Computed values

Mn2HfSe4 (C2/m, #12) was studied in r2SCAN+rVV10, where its total magnetic moment per atom equals 0.0 Bohr magnetons per atom.

P4S5 (P2_1, #4) was studied in r2SCAN+rVV10, where its total magnetic moment per atom equals 0.0 Bohr magnetons per atom.

Zn2FeScO5 (Pmc2_1, #26) was studied in r2SCAN+U, where its total magnetic moment per atom equals 0.0 Bohr magnetons per atom.

YMn2Co (P-1, #2) was studied in r2SCAN, where its total magnetic moment per atom equals 0.0 Bohr magnetons per atom.

Within r2SCAN, W3Ge2 (P2_1/m, #11) is found to have a total magnetic moment per atom of 0.0 Bohr magnetons per atom.

Within r2SCAN, AgZnAlO3 (C2/m, #12) is found to have a total magnetic moment per atom of 0.0 Bohr magnetons per atom.

Within r2SCAN+rVV10, GaTiSbO6 (P21/c) is found to have a total magnetic moment per atom of 0.0 Bohr magnetons per atom.

Within r2SCAN, MgInO2 (P4_2/mmc, #131) is found to have a total magnetic moment per atom of 0.0 Bohr magnetons per atom.

CdI2-type SiS2 (P-3m1, #164) was studied in r2SCAN+rVV10, where its total magnetic moment per atom equals 0.0 Bohr magnetons per atom.

ZrTiMn2Ge2 (P-62m) was studied in r2SCAN, where its total magnetic moment per atom equals 0.9 Bohr magnetons per atom.

TaFeC (P4/mmm, #123) was studied in r2SCAN, where its total magnetic moment per atom equals 0.0 Bohr magnetons per atom.

Li5Mg3GeN5 (P1, #1) was studied in r2SCAN, where its total magnetic moment per atom equals 0.0 Bohr magnetons per atom.

Within r2SCAN+U, NiFeHfO5 (Pmmn, #59) is found to have a total magnetic moment per atom of 0.0 Bohr magnetons per atom.

Li2Cu2O3 (Cmcm, #63) was studied in r2SCAN (remark: the magnetic order is undecided), where its total magnetic moment per atom equals 0.2 Bohr magnetons per atom.

Within r2SCAN+U, Cu2V3O6 (P-1, #2) is found to have a total magnetic moment per atom of 0.0 Bohr magnetons per atom.

Within r2SCAN, Sc3O4 (C2/m) is found to have a total magnetic moment per atom of 0.0 Bohr magnetons per atom.